At the GGA-PBEsol level, the band of the bend of OH bonded to Si (the lower in wavenumber of 2 such; 2 modes per cell) at the reacting site before the step O-H* + O-HfBr3* → (O)2HfBr2* + HBr (earlier: HfBr4 binds at O-H and loses Br as HBr) on amorphous SiO2 with a surface OH density of 4.1 nm⁻² (1.5 nm² cell) (remark: not checked against measurements; one small patch, and a learned potential made the glass) shows an infrared band strength per cell for out-of-plane polarisation of 13 km/mol.